Simulation summary

| Crystal | Space group | Functional | Basal-plane resistivity due to electron-phonon scattering at 300 K [μΩ·cm] | Phonon-induced electrical resistivity in the c direction at 300 K [μΩ·cm] | Total EPC strength λ | Electron MFP at 300 K [nm] |
|---|---|---|---|---|---|---|
| TiNbC₂ | #123 | DFT-PBEsol | 16.51 | 15.00 | 0.521 | 6.367 |
| MoVN₂ | #187 | DFT (r2SCAN) | 11.68 | 162.8 | 0.323 | 7.370 |